Computed values

Crystal  Symmetry  Case  Method  Net magnetic moment [μB per atom]
tetragonal Fe-Pd-Ni compound FePd4Ni4  I4/mmm, no. 139  -  AM05  0.79
Ni3Pd3AgBi  Amm2  spins ferromagnetic  r²SCAN  0.19
InCrO2  C2/m  -  r²SCAN  0.00
rhombohedral Hf-Mn-Ni compound Hf2MnNi3  R-3m, no. 166  spins parallel  LDA  0.33